DFT results

r2SCAN+rVV10 predicts that Br7Cs2Mg2Tl (I4/mmm) has a mean atomic volume of 32.7 Å3/atom.
r²SCAN gives Fr2EuAgF6 (Fm-3m) a mean atomic volume of 20.4 Å3/atom.
r²SCAN predicts that Ca2PdCu2 (Immm) has a mean atomic volume of 20.0 Å3/atom.
r2SCAN+rVV10 gives C14H13BrN2O2S (P-1) a mean atomic volume of 10.3 Å3/atom.